Within r²SCAN+rVV10, a pseudomorphic Re overlayer on clean cubic TaN(100) (remark: this method missed its lab check on wetting; includes a change of the substrate itself; a soft, vacancy-free slab, unlike the real crystal) is found to have an energy per atom to add monolayer 3 from the unstrained bulk metal of 0.15 eV.